Boltzmann equation in the hybrid HSE06 gives N3 P1 Si1 [P21] a coherence fraction κC/κL at 300 K (HSE06, BTE) of 0.00 %, a κL anisotropy (max/min) at 300 K from the HSE06 phonon BTE of 1.14, a lowest directional lattice thermal conductivity at 300 K from the Boltzmann transport equation with HSE06 of 104.63 W/m-K, an average frequency-normalised phonon broadening at 300 K at the HSE06 level of 0.3 % and an average lattice thermal conductivity at 300 K (HSE06) of 112.01 W/m-K.
HSE06 predicts that Mg1 O5 Sn2 [Cmcm] has a computed E_gap of 3.6 eV.
r2SCAN predicts that Zr2TiN [P63/mmc] has a magnetic moment per atom of 0.0 μB/atom.
r2SCAN gives Hf1 N1 Zr1 [Pmn21] a density ρ of 9.99 g/cm^3, a decomposition energy ΔEd (compound minus competing phases) of 3 meV/atom, an atomization energy per atom of 6.98 eV atom⁻¹ and a Fermi-level density of states of 0.42 per eV per atom.